| crystal | space group | case | functional | theoretical band gap E$_{g}$ [eV] |
|---|---|---|---|---|
| Pb7SSe5Te | R3m | +1.5% uniaxial strain along [0001] | LDA | 0.2 |